Computed values

We ran r²SCAN on a (001)-oriented Nb6Ga5Ge2Si5 surface in Pmma, orthorhombic and found that its electron work function is 4.33 eV.
We ran r²SCAN on a (100)-oriented Sc2Ta3Ge4 surface in Pnma, orthorhombic and found that its electron work function is 3.55 eV.
When a (100)-oriented CsB2C4N surface in Amm2, orthorhombic is calculated with r²SCAN, the electron work function is 1.97 eV.
We ran r²SCAN on a (101)-oriented Y2BiO2 surface in I4/mmm, tetragonal and found that its electron work function is 3.94 eV.
When the (001) surface of Sc2Mg2Ru in I4/mmm is calculated with r²SCAN+rVV10, the electron work function is 3.31 eV.
We ran r²SCAN on the (211) surface of SrIrIn4 in Pmma and found that its electron work function is 3.86 eV.
When a (111)-oriented La3IrC4 surface in C2/m, monoclinic is calculated with r²SCAN+rVV10, the electron work function is 2.80 eV.
When a (111)-oriented BaSrGe3 surface in Cmcm, orthorhombic is calculated with r²SCAN, the electron work function is 3.09 eV.
When a (111)-oriented Ta4Mo3Os surface in Pmmm, orthorhombic is calculated with r²SCAN, the electron work function is 4.38 eV.
When a (011)-oriented B5CN4 surface in Pmma, orthorhombic is calculated with GGA-PBEsol, the electron work function is 5.13 eV.
When the (041) surface of WSi2 in C2/m is calculated with r²SCAN, the electron work function is 4.85 eV. When WSi2 (I4/mmm) is measured, the work function is 4.62 eV.
When a (210)-oriented TaFeGe surface in F-43m, cubic is calculated with r²SCAN, the electron work function is 4.33 eV.
We ran r²SCAN on a (112)-oriented Mg2Pt4Si surface in P4/mmm, tetragonal and found that its electron work function is 4.79 eV.
When a (211)-oriented BaSrScGaSnO3 surface in Pbcm, orthorhombic is calculated with r²SCAN, the electron work function is 2.23 eV.
When a (010)-oriented LiNb2S4 surface in Pnnm, orthorhombic is calculated with r²SCAN+rVV10, the electron work function is 3.62 eV.
We ran r²SCAN on a (021)-oriented Pt11Ge6 surface in C222, orthorhombic and found that its electron work function is 5.02 eV.
When the (111) surface of Zr2TiMoSi2 in P-4m2 is calculated with r²SCAN, the electron work function is 4.31 eV.
When a (0001)-oriented Ti3Au2C2 surface in R-3m, rhombohedral is calculated with r²SCAN, the electron work function is 3.63 eV.
When a (111)-oriented TiVAl2 surface in I4/mmm, tetragonal is calculated with r²SCAN, the electron work function is 4.09 eV.
We ran r²SCAN on a (60-1)-oriented Fe8Ga surface in C2/m, monoclinic and found that its electron work function is 4.79 eV.
We ran r²SCAN on a (120)-oriented marcasite-type RuN2 surface and found that its electron work function is 4.44 eV.
We ran r²SCAN on the (011) surface of ZrSiSb in Pnma and found that its electron work function is 4.71 eV.
When a (110)-oriented PbBi surface in Cmcm, orthorhombic is calculated with optB86b-vdW, the electron work function is 3.97 eV.
When a (010)-oriented Y5GaSiS3 surface in Cm, monoclinic is calculated with r²SCAN, the electron work function is 3.43 eV.
We ran GGA-PBEsol on a (001)-oriented AcNi2B2 surface in I4/mmm, tetragonal (non-spin-polarized) and found that its electron work function is 2.12 eV.
We ran r²SCAN on a (11-22)-oriented YCo3B2 surface in P6/mmm, hexagonal and found that its electron work function is 3.84 eV.
We ran r²SCAN on a (111)-oriented NbOsBe2 surface in Fm-3m, cubic and found that its electron work function is 3.76 eV.
We ran r²SCAN on a (100)-oriented Ni7Si surface in P4_332, cubic and found that its electron work function is 4.92 eV.
We ran r²SCAN on the (301) surface of Ir5Si4 in P21/m and found that its electron work function is 5.04 eV.
We ran r²SCAN on the (10-11) surface of Hf3Nb2Si3 in P63/mcm and found that its electron work function is 3.67 eV.
When the (001) surface of SrIr2As2 in I4/mmm is calculated with r²SCAN, the electron work function is 1.74 eV.
We ran r²SCAN on a (112)-oriented TiW2B4 surface in Pmma, orthorhombic and found that its electron work function is 4.63 eV.